DFT results

GaIn₂Ti₉N₃ (space group P3̄m1) / LDA (remark: doubtful: it includes the strain energy of another functional's geometry) / formation energy -1.21 eV/atom